Simulation summary

SrIrRhO6 (P312, #149); GGA-PBEsol; bulk modulus K 96 GPa
SrRhIrGe2 (I-4m2, #119); PET-OMat-S (machine-learned potential); bulk modulus K 84 GPa
ScCu5 (F-43m, #216); HSE; bulk modulus K 113 GPa
RbInO2 (R3m); GGA-PBEsol; bulk modulus K 92 GPa